Simulation summary

Compound  Functional  Remark  Migration energy of the substitutional aluminum–molybdenum vacancy complex along [-111] [eV]  Migration energy of the substitutional aluminum–molybdenum vacancy complex along [1-45] [eV]  Em(Al_i) along [-111], interstitial or interstitialcy [eV]  Em(Al_i) along [1-45], interstitial or interstitialcy [eV]
Al diffusion along the Σ7 (321)[-111] symmetric tilt grain boundary in bcc Mo  r2SCAN meta-GGA  this method missed its lab check  1.47  2.13  0.39  3.14